Computed values

- Im-3m Li(110) on P63/mcm Sc5Ge3(10-10), fit 2: r2SCAN+rVV10 work of separation 1.67 J/m2, closest atomic contact across the interface 2.57 Å, work function of the film minus that of the substrate -1.36 eV
- 3C-Ag(111)/cubic LuMg(111): r2SCAN+rVV10 work of separation 2.38 J/m2, closest atomic contact across the interface 2.64 Å, work function of the film minus that of the substrate 1.51 eV
- body-centered cubic V(111)/InSe(0001) (P-6m2): r2SCAN+rVV10 (remark: this method failed a lab check: work of separation) work of separation 2.76 J/m2
- trigonal Cs2PtC2(10-10)/cubic BaF2(111): r2SCAN+rVV10 work of separation 0.186 J/m2, closest atomic contact across the interface 2.96 Å, dipole potential step across the interface -0.424 eV
- Pd(111) on In2O3(110) (bixbyite structure): r2SCAN+rVV10 (remark: this method failed a lab check: a work of adhesion's change between two substrates) work of separation 1.77 J/m2, work of adhesion (limited to the metal's work of cohesion) 1.77 J/m2, wetting angle θ 93.5 °
- Sr-terminated SrZrO3(101) (orthorhombic perovskite structure) covered by Nb(110): r2SCAN+rVV10 (remark: this method failed a lab check: a work of adhesion's change between two substrates) work of separation 1.27 J/m2, work of adhesion (limited to the metal's work of cohesion) 1.27 J/m2, wetting angle θ 119 °
- chalcopyrite CuAlTe2(110)/orthorhombic LaLuO3(100), fit 2: r2SCAN+rVV10 work of separation 1.42 J/m2, closest atomic contact across the interface 1.74 Å, dipole potential step across the interface 1.43 eV
- cubic HfN(100)/orthorhombic NiSi(001): r2SCAN+rVV10 work of separation 2.40 J/m2, closest atomic contact across the interface 1.87 Å, work function of the film minus that of the substrate -2.37 eV